crystal & space group & case & theory & remark & result \\
\hline
Ba₂InSbSe₅ & Cmc2₁ & Sb antisite on the In site & r2SCAN+rVV10 with HSE06 band edges & further charges may be stable; By its imaginary polar vibration the perfect crystal would distort at 0 K, and these numbers are for the undistorted form & PL band width W(300 K) for electron capture by the +1 state 0.34 eV \\
Li₇TaO₆ & R3 & Er at the Li position, site 3a at 0 0 0 & r2SCAN with HSE06 band edges & further charges may be stable & emission linewidth at room temperature for hole capture by the +1 charge state 0.77 eV \\